Simulation summary

At the rev-vdW-DF2 level, the H-transfer step SiHOC(CH₃)(CHC(CH₃)(O))* → SiOC(CH₃)(CHC(CH₃)(O))* + H* on the Sc/Si-terminated ScSi(010) surface (axes c < a < b) (remark: the barrier may be too low, as DFT didn't follow the whole path) shows a Si–H distance in the transition state, breaking bond of 2.44 angstrom, a ν_imag of the transition state (magnitude, slab frozen) of 525 cm⁻¹, a net QTAIM charge on the adsorbate in the transition state of -2.21 e and a zero-point energy correction to the forward activation energy of -0.10 eV.
According to rev-vdW-DF2, the reaction Si3H8* → SiH3SiH2SiH2* + H* on Si-terminated C54-TiSi2(111) precovered with 3.9 (Cp) per nm² (1.82 nm² of surface per periodic cell) (remark: the layer has a lower arrangement that the search missed; the barrier may be too high, as the path starts above the reactants' lowest state; the barrier may be too low, as DFT didn't follow the whole path) has a Si–H distance in the transition state, breaking bond of 1.69 angstrom, a ν_imag of the transition state (magnitude, slab frozen) of 118 cm⁻¹, a net QTAIM charge on the adsorbate in the transition state of -0.24 e and a zero-point energy correction to the forward activation energy of -0.07 eV.
According to rev-vdW-DF2, the reaction SiHCl3* → SiCl3* + H* on Si-terminated IrSi(011) (axes b < a < c) precovered with 5.1 F per nm² (1.57 nm² cell) has a Si–H distance in the transition state, breaking bond of 1.68 angstrom, a ν_imag of the transition state (magnitude, slab frozen) of 117 cm⁻¹, a net QTAIM charge on the adsorbate in the transition state of 0.14 e and a zero-point energy correction to the forward activation energy of -0.02 eV.
At the rev-vdW-DF2 level, the reaction SiH3CH3* → SiH2CH3* + H* on Si-terminated CoSi2(111) precovered with 2.7 Me-amd per nm² (1.49 nm² cell, Me-amd: N,N'-dimethylacetamidinate) (remark: the layer has a lower arrangement that the search missed; counts from the reactant's rearranged layer; the top may be too high, as its layer is in a higher form than the reactant's) shows a Si–H distance in the transition state, breaking bond of 1.68 angstrom, a ν_imag of the transition state (magnitude, slab frozen) of 248 cm⁻¹, a net QTAIM charge on the adsorbate in the transition state of -0.37 e and a zero-point energy correction to the forward activation energy of -0.04 eV.